Computed values

- UNi₃Pt₂ (Imm2): r2SCAN aggregate shear-wave velocity VS 2.328 km s⁻¹, θD^el 317.1 K
- ScBi₂S₄Cl (C2/m): PBEsol (remark: doubtful: it relaxed to a cell whose proportions differ from the given one's by over 8%) aggregate shear-wave velocity VS 2.327 km s⁻¹, θD^el 273.5 K
- KCaClBr2 (Cmcm): PBEsol aggregate shear-wave velocity VS 1.895 km s⁻¹, θD^el 203.0 K
- V₆CrOsRu₄ (Immm): PET-OMat-S (machine-learned potential) aggregate shear-wave velocity VS 3.193 km s⁻¹, θD^el 448.3 K
- Pd6MgIn (Cmmm): PET-OMAD-S (machine-learned potential) aggregate shear-wave velocity VS 2.095 km s⁻¹, θD^el 282.9 K
- Y₈TeSeS₈ (P1̄): MACE-MPA-0 (machine-learned potential) aggregate shear-wave velocity VS 2.736 km s⁻¹, θD^el 308.4 K
- TaTiNb₄Ge₄ (P4/m): PET-OMAD-S (machine-learned potential) aggregate shear-wave velocity VS 3.125 km s⁻¹, θD^el 409.4 K
- Sr₂Pb₄TeSe₅ (C2/m): MACE-MPA-0 (machine-learned potential) aggregate shear-wave velocity VS 1.852 km s⁻¹, θD^el 193.9 K
- U4Sb4Bi3As (I-42m): PET-OMat-S (machine-learned potential) aggregate shear-wave velocity VS 1.718 km s⁻¹, θD^el 189.3 K
- Ni₇Cu₂ (P3̄1m): PBEsol aggregate shear-wave velocity VS 3.166 km s⁻¹, θD^el 480.5 K
- LuBiO₄ (C2/c): PBEsol aggregate shear-wave velocity VS 2.413 km s⁻¹, θD^el 345.8 K
- KRbZrCl₄Br₂ (I4̄): MACE-MPA-0 (machine-learned potential) aggregate shear-wave velocity VS 1.009 km s⁻¹, θD^el 103.2 K
- MgBeSi₂AsP₃ (P1): PET-OMAD-S (machine-learned potential) aggregate shear-wave velocity VS 3.860 km s⁻¹, θD^el 478.6 K
- TaTiP₂ (Pc): PET-OMat-S (machine-learned potential) aggregate shear-wave velocity VS 3.413 km s⁻¹, θD^el 451.5 K
- ZrSc₂Pt₃Zn₃ (Amm2): PET-OMAD-S (machine-learned potential) aggregate shear-wave velocity VS 1.947 km s⁻¹, θD^el 254.5 K
- MoAlCu₄ (C2): PET-OMat-S (machine-learned potential) aggregate shear-wave velocity VS 2.230 km s⁻¹, θD^el 317.2 K
- ordered PtSe₀.₅S₀.₅ (P4/mmm): BEEF-vdW aggregate shear-wave velocity VS 1.632 km s⁻¹, θD^el 210.3 K
- MgCdHg₄S₆ (Cm): PET-MAD-S 1.6 (machine-learned potential) aggregate shear-wave velocity VS 1.550 km s⁻¹, θD^el 177.1 K
- Ra₂SrCd₆As₆ (P3̄1m): PET-MAD-S 1.6 (machine-learned potential) aggregate shear-wave velocity VS 1.870 km s⁻¹, θD^el 204.2 K
- Ba₂SrCu₃As₃ (R32): PET-MAD-S 1.6 (machine-learned potential) aggregate shear-wave velocity VS 2.446 km s⁻¹, θD^el 278.6 K
- Ta3TiCu3 (P-6m2): r2SCAN aggregate shear-wave velocity VS 2.625 km s⁻¹, θD^el 353.7 K
- Mn₆Fe₆Co₂Ni (Cm): MACE-MPA-0 (machine-learned potential) aggregate shear-wave velocity VS 2.995 km s⁻¹, θD^el 447.6 K
- Ir₄CuAlGa₂ (Amm2): PET-OMAD-S (machine-learned potential) aggregate shear-wave velocity VS 2.447 km s⁻¹, θD^el 343.9 K
- V₂Fe₃NiZn₆ (I4mm): SevenNet-l3i5 (machine-learned potential) aggregate shear-wave velocity VS 2.407 km s⁻¹, θD^el 343.9 K
- FeRuP2 (C2): PBEsol aggregate shear-wave velocity VS 2.895 km s⁻¹, θD^el 419.9 K
- Sc3IrRhCu (C2/m): SevenNet-0 (machine-learned potential) aggregate shear-wave velocity VS 1.528 km s⁻¹, θD^el 200.4 K
- YScSe₂O₆F₂ (Pm): SevenNet-0 (machine-learned potential) aggregate shear-wave velocity VS 2.484 km s⁻¹, θD^el 329.7 K
- W₃TeO₁₂ (R3̄): MACE-MPA-0 (machine-learned potential) aggregate shear-wave velocity VS 3.436 km s⁻¹, θD^el 467.9 K
- Ra4TeSH4 (Cmmm): vdW-DF2 aggregate shear-wave velocity VS 1.388 km s⁻¹, θD^el 149.8 K
- Cs₂MgBrCl₃ (Immm): r2SCAN aggregate shear-wave velocity VS 1.558 km s⁻¹, θD^el 161.5 K
- BaSrGa₄Te₈ (C222): r2SCAN aggregate shear-wave velocity VS 1.688 km s⁻¹, θD^el 170.6 K
- Ba₃SrCa₂O₆ (P6̄2m): rigid-ion Morse (force field) aggregate shear-wave velocity VS 2.497 km s⁻¹, θD^el 319.5 K